First-principles data

cubic ZrCa6O8 (space group Fm-3m, #225) by Boltzmann equation in the hybrid HSE06 -> HSE06 BTE fraction of phonon thermal conductivity arising from intermode tunneling at 600 K 17.04 %, ratio of maximum to minimum directional lattice thermal conductivity at 600 K from the Boltzmann transport equation with HSE06 1.00, lowest directional lattice thermal conductivity at 600 K from the Boltzmann transport equation with HSE06 3.52 W/(m K), mean relative phonon linewidth at 600 K (BTE, HSE06) 4.98 %, κl,avg (HSE06, T = 600 K) 3.52 W/(m K)